Sr2Cu2CoO2Se2 (I4/mmm), (100) surface, 3.9 Å film by r²SCAN -> near-Fermi-level density of states (DOS, window half-width ≈ 0.2 eV) 0.169 states/eV per atom, spin polarization near EF -60.55 %, maximum spin magnetic moment on a single atom 2.322 Bohr magnetons
EuRbS2 (R-3m, no. 166), P_S defect, sublattice concentration 1/14 by r²SCAN -> energy of substitution 2.80 eV
Ga4PtRu3 (R-3m, no. 166), V_Ru⁰ defect (14-fold site), simulation box of 32 atoms by HSE12 -> near-Fermi-level density of states (DOS, window half-width ≈ 0.4 eV) 0.243 states/eV per atom
SeSnTeZn (Cm, no. 8), Sb_Se defect, sublattice concentration 1/9 by rVV10 -> near-Fermi-level density of states (DOS, window half-width ≈ 0.4 eV) 0.190 states/eV per atom
Hf2Mg2Zr (I4/mmm, no. 139), V_Mg⁰ defect, simulation box of 25 atoms by r²SCAN -> near-Fermi-level density of states (DOS, window half-width ≈ 0.4 eV) 0.732 states/eV per atom
Co4MoRh2W (Amm2, no. 38), V_W⁰ defect, 32-atom supercell, elemental reference states by r²SCAN -> defect formation energy 3.09 eV
Zr2VMnGe2 (P-4m2), (001) surface, 14.1 Å film by PBEsol -> WF 3.20 eV
Co2Y6Zn (Immm, no. 71), Hf_Y defect (13-fold site), sublattice concentration 1/24 by r²SCAN -> energy of substitution 0.30 eV
Hf3Ni2Si4 (C2/m, no. 12), Ge_Si defect (3-fold site), sublattice concentration 1/12 by HSE06 -> energy of substitution 0.57 eV
NiZn3Zr4 (110) (P4/mmm, no. 123), thickness t = 4.6 Å by PBEsol -> WF 3.84 eV
Cu2NiSc3 (010) (Cmmm, no. 65), thickness t = 6.7 Å by LDA -> WF 3.70 eV
HfMoSb4 (Cm, no. 8), V_Sb⁰ defect (next to 1 Hf, 2 Mo and 3 Sb), 48-atom supercell, elemental reference states by r²SCAN-L (remark: doubtful: it includes the strain energy of another functional's geometry) -> defect formation energy 1.79 eV